Relaxed structures from a DFT study of an O vacancy holding one H in amorphous In2O3 (in cells of 150 atoms)

They can include metastable forms and reference structures, such as a clean host or a free molecule. Learned potentials proposed many of the starting structures, and made any amorphous part.

A periodic cell (HIn60O89, charge +1), relaxed in r2SCAN:
150
Lattice="12.5541 0 0 0 12.5541 0 0 0 12.5541" pbc="T T T"
In 1.5 0.291 0.037
O 7.851 10.226 0.175
O 2.503 8.098 0.466
In 9.957 9.09 0.631
In 3.375 10.212 0.749
O 3.252 12.364 1.005
O 5.291 2.471 1.222
O 2.281 3.218 1.186
O 11.822 7.561 1.16
In 0.627 9.116 1.184
O 11.356 2.252 1.269
O 8.393 2.872 1.252
In 8.25 6.371 1.433
In 2.035 6.162 1.501
O 6.126 7.543 1.468
O 4.084 5.56 1.635
In 11.311 12.541 1.576
In 5.199 0.269 1.72
O 9.207 12.333 1.687
In 6.852 9.448 1.774
O 11.422 10.254 1.805
O 0.21 5.059 1.923
O 10.089 5.395 1.916
O 0.798 0.676 2.107
O 5.079 10.636 2.073
O 8.732 8.331 2.241
In 0.588 2.972 2.357
In 10.013 3.365 2.505
O 1.973 10.147 2.524
In 3.772 3.207 2.589
In 6.911 2.99 2.667
O 7.08 5.19 2.803
In 5.389 6.579 3.136
O 6.736 0.791 3.163
In 11.662 6.398 3.151
O 3.893 1.023 3.345
O 1.672 7.149 3.305
In 2.26 12.245 3.27
O 7.294 10.264 3.645
In 8.473 12.092 3.648
O 10.94 12.288 3.631
O 11.677 2.908 3.901
In 11.372 10.164 3.927
O 5.283 3.263 4.036
O 2.142 3.697 3.987
O 4.45 8.5 4.036
O 8.536 3.269 4.173
O 10.905 8.081 4.189
In 2.265 9.034 4.295
In 5.276 10.374 4.375
O 6.989 7.255 4.537
In 8.603 8.645 4.462
In 8.108 5.444 4.705
O 10.161 5.501 4.809
O 4.454 5.842 4.839
O 3.189 11.024 4.844
In 11.824 0.993 4.927
In 5.374 1.143 4.884
O 1.362 0.755 5.036
In 2.213 5.758 4.962
O 9.561 10.464 4.97
O 0.473 9.972 5.114
O 0.109 5.826 5.163
O 8.534 0.513 5.471
In 11.472 4.092 5.736
O 5.807 11.846 5.676
In 2.099 2.632 5.894
O 2.598 7.715 5.911
In 5.171 4.158 5.998
In 4.934 7.596 5.961
In 11.1 7.053 6.15
In 8.402 2.455 6.18
O 10.628 2.193 6.316
O 9.135 7.747 6.347
O 6.274 2.32 6.371
O 7.123 4.898 6.432
O 3.735 1.451 6.464
O 6.164 9.169 6.518
O 3.079 4.449 6.594
In 2.639 12.09 6.643
O 11.568 12.12 6.555
In 9.485 11.769 6.705
O 0.476 3.347 6.959
In 12.47 10.307 7.137
O 12.311 8.148 7.541
O 11.117 5.257 7.594
In 6.16 11.118 7.625
O 1.903 10.322 7.725
In 2.075 8.134 7.84
In 7.832 8.426 7.778
O 8.358 10.496 7.848
O 1.213 0.84 7.867
O 4.291 6.946 7.852
In 11.671 1.327 7.984
In 5.077 1.625 8.165
O 8.657 3.081 8.24
O 4.161 11.843 8.154
O 5.189 3.887 8.329
O 6.746 0.461 8.361
In 7.131 4.636 8.541
O 9.926 0.229 8.636
In 0.419 4.703 8.642
In 3.529 5.13 8.679
O 1.714 6.348 8.916
O 6.926 6.826 8.857
O 11.518 10.332 9.029
O 6.111 9.713 9.217
In 10.243 4.4 9.381
In 8.258 1.259 9.509
O 11.693 2.828 9.498
O 2.128 3.733 9.546
In 11.403 7.985 9.512
O 9.292 8.376 9.496
In 1.998 1.523 9.629
In 5.1 7.872 9.562
O 3.088 8.737 9.637
In 9.517 10.648 9.696
In 3.221 10.844 9.715
O 4.059 1.48 10.025
O 8.466 5.057 10.105
O 11.587 5.971 10.182
O 1.681 12.081 10.418
O 7.98 11.765 10.538
O 6.906 2.714 10.568
O 4.016 6.255 10.746
In 8.072 7.043 10.751
O 0.345 8.586 10.817
In 12.49 10.751 10.924
In 2.057 7.372 10.981
In 6.405 10.402 11.182
O 9.295 1.595 11.37
O 6.263 8.023 11.356
O 1.106 2.109 11.505
O 10.518 10.194 11.531
O 4.359 10.464 11.473
In 5.288 2.028 11.647
In 11.38 2.142 11.639
H 4.133 3.667 11.666
In 2.312 3.858 11.733
O 10.463 4.084 11.727
In 8.315 3.649 11.871
O 11.912 0.08 12.077
O 1.302 5.668 12.06
O 9.485 7.166 12.301
O 6.194 0.213 12.398
O 7.16 5.445 12.376
In 8.295 0.002 12.467
In 11.418 5.839 12.464
In 5.256 6.369 12.471
O 1.312 10.643 12.534

A periodic cell (HIn60O89, charge +1), relaxed in HSE06:
150
Lattice="12.5541 0 0 0 12.5541 0 0 0 12.5541" pbc="T T T"
In 1.488 0.281 0.044
O 7.824 10.243 0.18
O 2.471 8.12 0.466
In 9.982 9.07 0.633
In 3.361 10.223 0.754
O 3.245 12.364 1.002
O 11.821 7.572 1.14
O 5.269 2.458 1.228
O 2.268 3.259 1.205
In 0.627 9.125 1.21
O 11.354 2.263 1.275
O 8.381 2.901 1.26
In 8.245 6.375 1.435
In 2.049 6.175 1.497
O 6.141 7.552 1.471
O 4.098 5.62 1.609
In 11.312 12.548 1.586
In 5.19 0.261 1.719
O 9.207 12.355 1.69
In 6.856 9.451 1.776
O 11.42 10.249 1.819
O 0.211 5.088 1.925
O 10.075 5.399 1.944
O 0.805 0.684 2.108
O 5.072 10.635 2.076
O 8.739 8.339 2.219
In 0.57 2.998 2.355
In 10.001 3.366 2.503
O 1.972 10.147 2.541
In 3.75 3.15 2.6
In 6.894 2.991 2.663
O 7.075 5.187 2.799
In 11.646 6.393 3.146
In 5.399 6.589 3.135
O 6.718 0.79 3.167
O 1.723 7.145 3.313
In 2.241 12.246 3.287
O 3.886 1.003 3.356
O 7.283 10.268 3.638
In 8.458 12.09 3.638
O 10.972 12.29 3.631
O 11.668 2.914 3.897
In 11.369 10.166 3.931
O 5.265 3.254 4.026
O 2.144 3.692 3.992
O 4.453 8.517 4.068
O 8.526 3.264 4.171
O 10.906 8.072 4.173
In 2.261 9.035 4.315
In 8.615 8.645 4.444
In 5.261 10.389 4.354
O 7.033 7.255 4.5
In 8.109 5.435 4.688
O 10.153 5.493 4.848
O 4.468 5.865 4.836
In 11.822 0.996 4.935
In 5.369 1.132 4.891
O 9.551 10.472 4.938
O 3.167 11.032 4.854
In 2.219 5.762 4.958
O 1.353 0.76 5.053
O 0.108 5.833 5.148
O 0.451 9.941 5.121
O 8.55 0.507 5.457
In 11.485 4.095 5.737
O 5.788 11.832 5.678
In 2.114 2.632 5.884
O 2.595 7.715 5.934
In 5.177 4.167 5.974
In 4.913 7.607 5.976
In 11.105 7.054 6.138
In 8.404 2.438 6.17
O 10.649 2.195 6.317
O 6.271 2.324 6.349
O 9.166 7.791 6.34
O 7.107 4.919 6.405
O 3.727 1.441 6.484
O 3.106 4.445 6.575
O 6.167 9.142 6.555
O 11.546 12.105 6.552
In 9.473 11.756 6.696
In 2.634 12.085 6.665
O 0.505 3.368 6.931
In 12.459 10.309 7.142
O 12.29 8.153 7.542
O 11.147 5.247 7.612
In 6.141 11.111 7.633
O 1.88 10.315 7.716
In 7.852 8.428 7.764
O 1.178 0.832 7.905
O 4.324 6.916 7.857
In 2.045 8.136 7.852
O 8.355 10.497 7.853
In 11.648 1.312 7.995
In 5.088 1.655 8.16
O 8.631 3.073 8.213
O 4.142 11.81 8.161
O 5.211 3.897 8.327
O 6.722 0.46 8.369
In 7.15 4.657 8.498
O 9.901 0.239 8.616
In 0.443 4.683 8.619
In 3.538 5.122 8.668
O 6.962 6.835 8.845
O 1.722 6.332 8.897
O 11.511 10.358 9.034
O 6.081 9.729 9.233
In 10.264 4.414 9.397
In 8.246 1.254 9.508
O 11.679 2.827 9.496
O 2.134 3.729 9.544
In 5.119 7.863 9.548
In 11.405 7.989 9.511
O 9.304 8.376 9.496
In 2.008 1.505 9.642
O 3.102 8.726 9.617
In 9.517 10.638 9.702
In 3.234 10.822 9.731
O 4.066 1.498 10.009
O 8.469 5.04 10.085
O 11.567 5.993 10.208
O 1.701 12.062 10.435
O 7.989 11.753 10.545
O 6.916 2.685 10.602
In 8.089 7.029 10.739
O 0.387 8.598 10.743
O 4.034 6.276 10.751
In 12.497 10.738 10.925
In 2.076 7.373 10.982
In 6.405 10.385 11.183
O 6.288 8.007 11.335
O 9.295 1.583 11.37
O 1.114 2.098 11.508
O 10.533 10.16 11.53
O 4.362 10.45 11.492
In 5.286 2.015 11.648
In 11.369 2.137 11.647
H 4.12 3.653 11.668
In 2.304 3.852 11.736
O 10.462 4.083 11.737
In 8.315 3.646 11.869
O 11.908 0.084 12.092
O 1.334 5.672 12.06
O 9.481 7.157 12.303
O 6.195 0.225 12.415
O 7.176 5.45 12.374
In 11.401 5.855 12.454
In 5.278 6.378 12.466
In 8.287 12.549 12.468
O 1.29 10.644 12.551

A periodic cell (HIn60O89, charge +1), relaxed in r2SCAN:
150
Lattice="12.5541 0 0 0 12.5541 0 0 0 12.5541" pbc="T T T"
In 1.507 0.249 0.025
O 7.761 10.353 0.205
O 2.544 8.071 0.458
In 10.044 9.029 0.656
In 3.39 10.152 0.725
O 3.239 12.306 1.042
H 5.06 3.975 1.158
O 11.811 7.552 1.165
In 0.666 9.058 1.158
O 11.328 2.222 1.286
O 8.364 2.877 1.294
O 5.26 3.025 1.31
O 2.319 3.482 1.361
In 2.076 6.003 1.496
In 8.245 6.372 1.457
O 6.212 7.548 1.487
O 4.187 5.635 1.559
In 11.305 12.518 1.57
In 5.195 0.137 1.728
O 9.197 12.347 1.69
In 6.899 9.451 1.797
O 11.473 10.242 1.805
O 0.123 5.042 1.877
O 10.057 5.393 1.965
O 0.825 0.692 2.099
O 5.078 10.574 2.077
O 8.775 8.356 2.249
In 0.54 2.959 2.339
In 9.996 3.36 2.527
O 1.972 10.091 2.522
In 6.929 3.027 2.767
In 3.641 3.031 2.869
O 7.089 5.2 2.865
O 6.711 0.815 3.122
In 5.392 6.58 3.134
In 11.652 6.378 3.174
O 3.926 0.949 3.324
O 1.722 7.037 3.285
In 2.24 12.178 3.268
In 8.489 12.093 3.644
O 10.965 12.269 3.627
O 7.304 10.276 3.664
O 11.656 2.896 3.912
In 11.394 10.143 3.924
O 4.447 8.453 4.031
O 5.268 3.199 4.134
O 2.038 3.614 4.133
O 8.54 3.271 4.226
O 10.909 8.067 4.209
In 2.267 8.966 4.279
In 5.294 10.307 4.42
In 8.617 8.648 4.479
O 6.985 7.271 4.553
In 8.106 5.469 4.774
O 10.157 5.489 4.848
O 4.455 5.793 4.836
O 3.209 10.973 4.827
In 11.838 0.974 4.931
In 5.423 1.106 4.912
O 1.374 0.692 5.039
In 2.206 5.707 5.011
O 9.585 10.459 4.977
O 0.491 9.942 5.119
O 0.1 5.82 5.172
O 8.539 0.505 5.463
O 5.848 11.814 5.667
In 11.473 4.083 5.763
O 2.589 7.685 5.917
In 4.946 7.548 5.957
In 2.055 2.557 6.062
In 5.173 4.139 6.059
In 8.423 2.44 6.214
In 11.093 7.035 6.18
O 10.643 2.166 6.33
O 3.759 1.389 6.425
O 6.304 2.295 6.409
O 9.12 7.725 6.356
O 7.116 4.895 6.486
O 6.154 9.153 6.492
O 3.074 4.412 6.632
In 2.652 12.031 6.626
O 11.573 12.106 6.576
In 9.485 11.761 6.711
O 0.442 3.382 7.031
In 12.452 10.274 7.141
O 11.1 5.256 7.629
O 12.305 8.129 7.566
In 6.185 11.08 7.617
O 1.881 10.312 7.74
O 1.25 0.901 7.825
O 4.284 6.919 7.838
In 7.83 8.4 7.805
In 2.094 8.135 7.852
O 8.379 10.471 7.855
In 11.667 1.305 8.004
In 5.086 1.565 8.133
O 4.185 11.747 8.112
O 6.769 0.42 8.345
O 8.681 3.055 8.265
O 5.174 3.852 8.342
In 7.119 4.571 8.608
O 9.915 0.208 8.659
In 0.41 4.731 8.717
In 3.522 5.106 8.698
O 1.729 6.362 8.937
O 6.929 6.785 8.882
O 11.508 10.313 9.046
O 6.174 9.633 9.176
In 10.249 4.357 9.404
In 8.236 1.249 9.529
O 11.694 2.772 9.544
In 5.105 7.832 9.537
In 11.4 7.965 9.543
O 9.293 8.36 9.515
O 2.118 3.728 9.563
In 1.956 1.549 9.655
O 3.11 8.741 9.661
In 9.506 10.664 9.722
In 3.225 10.863 9.724
O 4.023 1.386 9.917
O 8.486 5.034 10.129
O 11.612 5.938 10.214
O 1.649 12.078 10.398
O 6.868 2.771 10.523
O 7.935 11.78 10.569
O 4.065 6.231 10.719
In 8.097 7.01 10.76
O 0.346 8.553 10.855
In 12.483 10.722 10.931
In 2.07 7.325 10.99
In 6.436 10.299 11.14
O 6.288 8.042 11.349
O 9.258 1.604 11.391
In 5.117 2.243 11.538
O 10.506 10.157 11.544
O 4.407 10.54 11.473
O 1.144 2.115 11.597
In 11.381 2.125 11.661
In 2.559 3.773 11.776
O 10.453 4.059 11.757
In 8.289 3.631 11.896
O 11.911 0.055 12.079
O 1.411 5.582 12.053
O 9.491 7.141 12.32
O 7.157 5.448 12.387
In 8.194 0.069 12.508
O 6.15 0.615 12.523
In 11.445 5.778 12.508
In 5.283 6.455 12.456
O 1.336 10.613 12.519

A periodic cell (HIn60O89, charge +1), relaxed in HSE06:
150
Lattice="12.5541 0 0 0 12.5541 0 0 0 12.5541" pbc="T T T"
In 1.493 0.242 0.026
O 7.624 10.467 0.231
O 2.53 8.101 0.455
In 10.124 8.966 0.668
In 3.378 10.166 0.724
O 3.225 12.302 1.042
O 11.836 7.553 1.144
H 5.039 4.007 1.203
In 0.687 9.063 1.196
O 11.323 2.229 1.288
O 8.352 2.914 1.303
O 5.239 3.062 1.361
O 2.305 3.497 1.388
O 4.204 5.678 1.54
In 2.093 6.005 1.49
In 8.241 6.372 1.458
O 6.221 7.555 1.488
In 11.3 12.519 1.577
In 5.181 0.132 1.723
O 9.194 12.384 1.696
O 0.11 5.06 1.848
In 6.894 9.455 1.794
O 11.485 10.228 1.825
O 10.043 5.397 2.002
O 0.828 0.699 2.098
O 5.057 10.579 2.091
O 8.778 8.373 2.201
In 0.523 2.972 2.328
In 9.985 3.356 2.528
O 1.976 10.091 2.547
In 6.913 3.03 2.77
In 3.627 3.008 2.879
O 7.087 5.201 2.865
O 6.691 0.814 3.127
In 5.403 6.592 3.135
In 11.649 6.361 3.176
O 3.919 0.937 3.326
O 1.762 7.026 3.284
In 2.229 12.185 3.275
In 8.467 12.088 3.63
O 11.007 12.263 3.625
O 7.292 10.274 3.654
O 11.653 2.902 3.906
In 11.394 10.141 3.932
O 5.251 3.186 4.146
O 2.05 3.62 4.146
O 4.452 8.466 4.062
O 8.531 3.264 4.227
O 10.9 8.052 4.184
In 2.265 8.966 4.3
In 5.275 10.325 4.392
O 7.034 7.275 4.513
In 8.63 8.648 4.458
In 8.109 5.46 4.759
O 4.474 5.817 4.834
O 3.185 10.983 4.835
In 11.84 0.973 4.936
In 5.413 1.102 4.917
O 10.15 5.475 4.893
O 9.575 10.464 4.94
In 2.214 5.708 5.007
O 1.368 0.702 5.055
O 0.097 5.826 5.148
O 0.465 9.895 5.133
O 8.563 0.493 5.447
O 5.829 11.803 5.662
In 11.492 4.083 5.77
O 2.583 7.679 5.932
In 5.181 4.149 6.044
In 4.932 7.558 5.97
In 2.068 2.565 6.058
In 8.432 2.416 6.201
In 11.093 7.033 6.17
O 10.674 2.163 6.329
O 3.751 1.382 6.444
O 6.311 2.295 6.395
O 9.151 7.771 6.351
O 7.096 4.928 6.464
O 6.166 9.125 6.52
O 3.103 4.415 6.619
In 2.645 12.029 6.64
O 11.553 12.08 6.57
In 9.476 11.738 6.7
O 0.478 3.418 7.014
In 12.44 10.267 7.154
O 11.126 5.247 7.647
O 12.281 8.127 7.569
In 6.164 11.071 7.615
O 1.859 10.301 7.727
O 4.307 6.903 7.843
In 7.848 8.401 7.792
O 1.211 0.895 7.856
In 2.082 8.134 7.86
O 8.381 10.467 7.862
In 11.645 1.278 8.014
In 5.101 1.595 8.123
O 4.162 11.7 8.105
O 8.662 3.047 8.236
O 5.198 3.869 8.337
O 6.743 0.409 8.352
O 9.89 0.213 8.633
In 7.14 4.593 8.565
In 0.428 4.726 8.719
In 3.531 5.101 8.691
O 1.741 6.356 8.928
O 6.961 6.799 8.873
O 11.502 10.336 9.061
O 6.154 9.647 9.183
In 10.261 4.352 9.408
In 8.222 1.236 9.526
O 11.668 2.753 9.544
In 5.126 7.83 9.526
In 11.409 7.944 9.543
O 9.315 8.347 9.516
O 2.123 3.727 9.557
O 3.122 8.733 9.642
In 1.964 1.539 9.66
In 9.507 10.648 9.731
In 3.218 10.846 9.727
O 4.025 1.395 9.877
O 8.491 5.02 10.104
O 11.62 5.925 10.234
O 1.656 12.061 10.411
O 6.872 2.748 10.54
O 7.953 11.771 10.571
O 4.1 6.265 10.715
In 8.118 6.997 10.751
O 0.378 8.553 10.794
In 12.479 10.701 10.942
In 2.095 7.327 10.99
In 6.414 10.309 11.128
O 6.327 8.041 11.336
O 9.245 1.594 11.393
In 5.097 2.263 11.517
O 4.389 10.534 11.474
O 1.147 2.1 11.592
O 10.504 10.117 11.56
In 11.362 2.112 11.664
In 2.578 3.747 11.79
O 10.444 4.048 11.764
In 8.28 3.621 11.889
O 11.9 0.054 12.094
O 1.494 5.578 12.051
O 9.51 7.107 12.318
O 7.181 5.459 12.379
In 5.311 6.461 12.444
In 8.162 0.079 12.515
O 6.131 0.671 12.546
In 11.418 5.766 12.515
O 1.308 10.613 12.538

A periodic cell (HIn60O89, charge +1), relaxed in r2SCAN:
150
Lattice="12.5541 0 0 0 12.5541 0 0 0 12.5541" pbc="T T T"
In 1.527 0.298 0.022
O 1.276 10.643 0.034
O 7.801 10.168 0.108
O 2.436 8.066 0.506
In 9.966 9.101 0.627
In 3.331 10.196 0.79
O 3.261 12.363 1.006
O 5.281 2.468 1.108
O 2.313 3.386 1.062
O 11.729 7.598 1.149
O 11.386 2.277 1.248
In 0.602 9.099 1.237
O 8.417 2.824 1.257
In 8.225 6.36 1.415
O 6.12 7.502 1.427
In 2.024 6.128 1.532
In 11.357 0.004 1.576
In 5.196 0.253 1.725
O 4.089 5.52 1.737
In 6.828 9.419 1.74
O 9.251 12.277 1.685
O 10.098 5.387 1.814
O 11.43 10.276 1.828
O 0.846 0.734 2.091
O 0.269 5.057 2.099
O 5.07 10.623 2.082
O 8.731 8.321 2.211
In 0.638 2.982 2.335
In 3.81 3.304 2.491
In 10.04 3.378 2.494
O 1.96 10.165 2.56
In 6.953 3.01 2.675
O 7.118 5.209 2.857
O 6.751 0.794 3.119
In 11.606 6.401 3.106
In 5.421 6.594 3.15
O 3.905 1.042 3.304
O 1.73 7.188 3.32
In 2.274 12.265 3.278
O 7.311 10.253 3.607
In 8.481 12.082 3.635
O 10.983 12.306 3.627
O 11.694 2.896 3.882
O 2.183 3.672 3.911
O 5.292 3.271 3.965
In 11.424 10.205 3.954
O 4.483 8.5 4.057
O 8.565 3.289 4.182
O 10.971 8.113 4.151
In 2.294 9.046 4.326
In 8.673 8.639 4.378
In 5.299 10.37 4.369
O 7.018 7.296 4.57
O 10.184 5.522 4.728
In 5.377 1.132 4.836
In 8.113 5.462 4.78
In 11.831 1.014 4.937
In 2.239 5.782 4.949
O 4.488 5.843 4.85
O 3.214 11.04 4.856
O 1.367 0.748 5.034
O 9.58 10.465 4.96
O 0.145 5.816 5.18
O 0.511 9.992 5.162
O 8.565 0.509 5.445
In 11.47 4.091 5.683
O 5.836 11.842 5.664
In 2.129 2.657 5.818
O 2.633 7.728 5.934
In 5.164 4.12 5.962
In 4.966 7.577 5.98
In 11.208 7.069 6.106
In 8.404 2.453 6.181
O 10.606 2.205 6.311
O 6.312 2.286 6.274
O 9.239 7.732 6.253
O 3.737 1.446 6.387
O 7.068 4.944 6.49
O 3.023 4.482 6.564
O 6.13 9.169 6.63
In 2.633 12.109 6.643
O 11.595 12.12 6.555
In 9.513 11.78 6.692
O 0.458 3.245 6.899
In 12.548 10.334 7.185
O 11.147 5.247 7.529
O 12.366 8.165 7.539
In 7.978 8.47 7.645
In 6.154 11.153 7.624
O 1.996 10.272 7.787
O 8.335 10.537 7.846
O 1.215 0.773 7.915
O 4.271 6.921 7.878
In 2.116 8.055 7.884
In 11.697 1.358 7.965
In 5.034 1.571 8.126
O 5.093 3.694 8.135
O 8.605 3.127 8.244
O 4.125 11.973 8.192
O 6.735 0.481 8.385
In 0.439 4.65 8.538
O 9.941 0.249 8.614
In 6.952 4.664 8.644
O 7.031 7.016 8.734
In 3.621 5.068 8.774
O 1.73 6.275 8.962
O 11.54 10.365 9.041
In 10.189 4.443 9.306
O 5.847 9.953 9.329
In 5.205 7.962 9.419
In 8.287 1.301 9.477
O 11.688 2.885 9.455
O 2.119 3.685 9.515
In 11.407 8.02 9.471
O 9.32 8.461 9.475
In 2.022 1.486 9.658
O 3.127 8.604 9.732
In 9.528 10.678 9.698
In 3.263 10.761 9.7
H 5.503 5.372 9.811
O 4.069 1.635 10.115
O 8.425 5.108 10.094
O 11.475 6.027 10.111
O 8.005 11.823 10.52
O 1.746 12.052 10.454
O 6.935 2.708 10.57
In 8.041 7.096 10.677
O 0.324 8.61 10.809
In 1.964 7.321 11.045
In 12.497 10.764 10.953
O 3.538 5.67 11.246
In 6.321 10.656 11.234
O 6.095 7.786 11.281
O 9.328 1.598 11.355
O 1.103 2.135 11.497
O 4.292 10.492 11.539
In 5.405 1.893 11.639
In 11.396 2.177 11.617
In 2.097 4.041 11.646
O 10.493 10.292 11.57
O 10.442 4.094 11.668
In 8.338 3.656 11.873
O 11.938 0.108 12.072
O 0.949 5.737 12.132
O 9.405 7.207 12.258
O 6.262 0.107 12.417
In 11.305 5.916 12.358
In 8.418 12.534 12.446
O 7.137 5.326 12.465
In 5.226 6.205 12.454

A periodic cell (HIn60O89, charge +1), relaxed in HSE06:
150
Lattice="12.5541 0 0 0 12.5541 0 0 0 12.5541" pbc="T T T"
In 1.509 0.287 0.034
In 8.332 0.609 0.041
O 1.26 10.613 0.028
O 7.806 9.911 0.068
O 2.405 8.093 0.48
In 9.857 9.136 0.59
In 3.315 10.173 0.766
O 2.263 3.424 1.03
O 3.225 12.322 1.008
O 5.206 2.473 1.113
O 8.353 2.655 1.143
O 11.348 2.235 1.22
O 11.765 7.603 1.227
In 0.555 9.154 1.281
In 8.186 6.369 1.441
In 2 6.178 1.537
O 6.08 7.458 1.464
In 11.318 12.531 1.544
O 9.192 12.246 1.614
In 5.121 0.232 1.735
In 6.805 9.374 1.738
O 4.059 5.536 1.751
O 11.349 10.278 1.811
O 10.013 5.343 1.932
O 0.82 0.724 2.061
O 0.229 5.1 2.065
O 5.035 10.579 2.078
O 8.716 8.306 2.25
In 0.597 3.003 2.298
In 9.992 3.302 2.444
In 3.773 3.374 2.451
In 6.897 2.978 2.623
O 1.935 10.131 2.588
O 7.035 5.162 2.826
O 6.698 0.772 3.082
In 11.541 6.366 3.156
In 5.377 6.592 3.216
O 3.866 0.956 3.33
In 2.207 12.229 3.288
O 1.827 7.177 3.376
O 7.248 10.232 3.597
In 8.442 12.055 3.588
O 10.967 12.32 3.59
O 11.66 2.916 3.843
O 2.156 3.655 3.845
O 5.237 3.233 3.943
In 11.363 10.207 3.939
O 8.533 3.243 4.061
O 10.957 8.099 4.164
O 4.459 8.464 4.165
In 5.223 10.369 4.311
In 8.649 8.631 4.387
In 2.243 9.049 4.413
O 7.033 7.253 4.55
In 8.103 5.427 4.676
In 5.329 1.051 4.824
In 11.782 1.044 4.912
O 10.137 5.528 4.851
O 4.447 5.796 4.949
O 9.523 10.49 4.904
O 3.162 11.012 4.878
O 1.311 0.699 4.998
In 2.186 5.824 4.978
O 0.437 9.985 5.149
O 0.082 5.816 5.158
O 8.491 0.51 5.379
In 2.111 2.596 5.675
In 11.4 4.074 5.688
O 5.781 11.761 5.678
In 5.242 4.091 5.921
In 8.325 2.463 6.129
In 11.196 7.102 6.143
In 4.831 7.577 6.096
O 2.585 7.758 6.093
O 6.24 2.189 6.243
O 10.495 2.224 6.261
O 9.259 7.831 6.273
O 3.667 1.421 6.405
O 7.195 4.755 6.381
O 11.522 12.164 6.505
O 2.584 4.524 6.607
O 0.359 2.994 6.733
In 9.451 11.828 6.654
In 2.6 12.088 6.691
O 6.055 9.057 6.884
In 12.475 10.408 7.16
O 11.443 5.244 7.615
O 12.241 8.26 7.567
In 8.018 8.508 7.696
In 6.136 11.135 7.666
O 1.9 10.325 7.782
O 8.327 10.597 7.842
In 11.643 1.396 7.937
O 1.148 0.703 7.981
O 5.023 3.728 7.987
In 0.92 4.627 8.012
O 4.513 6.721 7.955
In 1.91 8.174 8.035
In 5.03 1.593 8.099
O 8.416 3.023 8.168
O 4.115 11.911 8.203
O 6.646 0.439 8.522
O 9.883 0.284 8.565
In 7.088 4.661 8.568
O 7.185 6.926 8.72
In 3.804 5.087 9.027
O 1.839 6.294 8.985
O 11.496 10.54 9.019
In 5.363 8.022 9.336
O 6.045 9.996 9.445
In 8.273 1.334 9.453
O 11.691 2.822 9.484
O 2.168 3.683 9.488
In 10.616 4.66 9.504
O 9.239 8.587 9.506
In 2.021 1.483 9.642
In 11.352 8.293 9.608
O 3.316 8.62 9.653
In 9.513 10.79 9.739
In 3.345 10.749 9.766
H 5.775 5.057 9.883
O 8.653 5.058 10.03
O 4.071 1.682 10.082
O 0.719 8.789 10.278
O 11.374 6.404 10.368
O 1.844 12.061 10.502
O 6.986 2.614 10.717
In 8.125 7.051 10.665
O 8.177 11.967 10.765
In 0.056 10.803 10.861
In 2.048 7.348 11.003
O 3.613 5.591 11.216
O 6.124 7.575 11.204
O 9.424 1.79 11.261
In 6.451 10.804 11.306
O 10.743 9.871 11.409
O 1.132 2.116 11.491
In 5.346 1.928 11.642
In 11.469 2.174 11.572
In 2.03 4.064 11.607
O 4.396 10.51 11.586
O 10.628 4.168 11.748
In 8.448 3.741 11.775
O 11.924 0.065 12.04
O 1.024 5.812 12.123
O 9.358 7.178 12.346
O 6.246 0.171 12.476
O 7.187 5.257 12.499
In 11.343 5.997 12.472
In 5.28 6.142 12.464
